Calculated properties

crystal; system; method; remark; LTC at 300 K with a 20 nm boundary MFP [W/mK]; LTC at 300 K with a 100 nm boundary MFP [W/mK]; LTC at 300 K with a 1000 nm boundary MFP [W/mK]
3C-SiC; W atom occupying a C lattice site, defect charge +2, W in a relaxed off-site position, scattering by free carriers excluded, 1e20 defects per cm³; r²SCAN + T-matrix and Boltzmann transport; "this method missed its lab check on dopants that give free carriers; the defect's scattering is probably a little low; may not be converged in the phonon mesh"; 25.6; 47.8; 67.0